Q: What does DFT-HSE06 give for Bi on Zn's site in MgZn3Se4 [P-43m] (an ordered alloy)?
A: The nearest-neighbor Bi-Se distance (charge state -1) is 2.79 Å and the bismuth displacement from the lattice site in the -1 charge state is 0.83 Å.